Calculated properties

Formula & Theory & Remark & Activation barrier from the adsorbed reactant [eV] \\
\hline
CCC* → C2* + C* on Co/Si-terminated CoSi(100) & r²SCAN+rVV10//rev-vdW-DF2 & the same calculation in rev-vdW-DF2 missed its lab check; the slab's lower magnetic state isn't used & 1.26 \\
surface reaction CCCCC_ads → CCC_ads + C2_ads at the Al/Ir-terminated (110) surface of IrAl & r²SCAN+rVV10//rev-vdW-DF2 & the same calculation in rev-vdW-DF2 missed its lab check & 1.20 \\
the reaction CH3N* → CH2N* + H* on Mo/Si-terminated tetragonal MoSi2(110) & RPBE//rev-vdW-DF2 & - & 0.90 \\
the reaction cyclo[C(CC)CCC(CH)CHCH]* → cyclo[C(C)CCC(CC)CHCH]* + H* on Ru(10-15) & optB88-vdW//rev-vdW-DF2 & the same calculation in rev-vdW-DF2 missed its lab check & 0.92 \\